Relaxed structures from a DFT study of the reaction BH3(g) → BH2* + H* (dissociative adsorption) at two neighbouring top atoms (bare C and bare C) on otherwise H-covered diamond(111)

They can include metastable forms and reference structures, such as a clean host or a free molecule. Learned potentials proposed many of the starting structures, and made any amorphous part.

A slab (BC96H33), relaxed in r2SCAN+rVV10 with the first 48 atoms held:
130
Lattice="10.0618 0 0 -5.0309 8.7138 0 0 0 22.5" pbc="T T F"
H 1.258 0.726 6
H 3.773 0.726 6
H 6.289 0.726 6
H 8.804 0.726 6
H 0 2.905 6
H 2.515 2.905 6
H 5.031 2.905 6
H 7.546 2.905 6
H -1.258 5.083 6
H 1.258 5.083 6
H 3.773 5.083 6
H 6.289 5.083 6
H -2.515 7.261 6
H 0 7.261 6
H 2.515 7.261 6
H 5.031 7.261 6
C 1.258 0.726 7.08
C 3.773 0.726 7.08
C 6.289 0.726 7.08
C 8.804 0.726 7.08
C 0 2.905 7.08
C 2.515 2.905 7.08
C 5.031 2.905 7.08
C 7.546 2.905 7.08
C -1.258 5.083 7.08
C 1.258 5.083 7.08
C 3.773 5.083 7.08
C 6.289 5.083 7.08
C -2.515 7.261 7.08
C 0 7.261 7.08
C 2.515 7.261 7.08
C 5.031 7.261 7.08
C 0 0 7.593
C 2.515 0 7.593
C 5.031 0 7.593
C 7.546 0 7.593
C -1.258 2.179 7.593
C 1.258 2.179 7.593
C 3.773 2.179 7.593
C 6.289 2.179 7.593
C -2.515 4.357 7.593
C 0 4.357 7.593
C 2.515 4.357 7.593
C 5.031 4.357 7.593
C -3.773 6.535 7.593
C -1.258 6.535 7.593
C 1.258 6.535 7.593
C 3.773 6.535 7.593
C 0.001 0.001 9.137
C 2.515 0 9.137
C 5.031 0 9.132
C 7.546 0 9.133
C -1.257 2.178 9.133
C 1.257 2.177 9.137
C 3.772 2.178 9.136
C 6.288 2.179 9.13
C -2.516 4.357 9.131
C 0 4.357 9.133
C 2.515 4.357 9.133
C 5.031 4.357 9.133
C -3.773 6.537 9.136
C -1.258 6.535 9.132
C 1.258 6.535 9.133
C 3.773 6.535 9.133
C 5.032 1.453 9.643
C 7.545 1.453 9.643
C -1.259 3.631 9.643
C 1.259 3.63 9.646
C 3.773 3.631 9.646
C 6.288 3.631 9.644
C -2.515 5.808 9.643
C 0 5.809 9.645
C 2.515 5.809 9.646
C 5.031 5.81 9.646
C -1.257 7.987 9.646
C 1.258 7.987 9.645
C 3.774 7.987 9.646
C 2.513 1.45 9.654
C 0.001 1.452 9.651
C -3.772 7.992 9.655
C -0.005 1.454 11.2
C 2.52 1.451 11.207
C 5.033 1.453 11.185
C 7.543 1.453 11.187
C -1.26 3.633 11.187
C 1.256 3.632 11.193
C 3.774 3.632 11.194
C 6.288 3.631 11.191
C -2.515 5.807 11.186
C 0 5.809 11.192
C 2.515 5.809 11.193
C 5.03 5.808 11.194
C -3.77 7.985 11.208
C -1.255 7.986 11.191
C 1.258 7.988 11.192
C 3.771 7.988 11.192
C 1.248 0.733 11.748
C 3.784 0.726 11.679
C 6.288 0.727 11.675
C 8.795 0.728 11.675
C -0.006 2.911 11.676
C 2.517 2.907 11.682
C 5.032 2.904 11.678
C 7.546 2.905 11.677
C -1.259 5.083 11.676
C 1.257 5.083 11.68
C 3.773 5.083 11.681
C 6.29 5.083 11.678
C -2.51 7.253 11.68
C 0.001 7.261 11.679
C 2.515 7.262 11.68
C 5.029 7.259 11.682
H 3.816 0.725 12.776
H 6.287 0.731 12.779
H 8.775 0.726 12.775
H -0.014 2.927 12.777
H 2.518 2.917 12.79
H 5.033 2.899 12.782
H 7.548 2.903 12.781
H -1.262 5.082 12.78
H 1.256 5.084 12.784
H 3.773 5.083 12.785
H 6.294 5.084 12.782
H -2.493 7.227 12.778
H 0.001 7.261 12.783
H 2.515 7.263 12.784
H 5.019 7.253 12.79
B 1.25 0.736 13.33
H 2.141 0.263 13.968
H 0.363 1.211 13.973
